We ran HSE06+D3(BJ) on Ta₂NbWS₈ (Pmm2, orthorhombic) and found that its near-Fermi-level density of states (DOS, window half-width ≈ 0.4 eV) is 0.390 states/eV per atom.

We ran vdW-DF2 on a neutral S vacancy (site 1 of 2) in In3Se2S2 (R3m) (28-atom cell) and found that its near-Fermi-level density of states (DOS, window half-width ≈ 0.4 eV) is 0.229 states/eV per atom.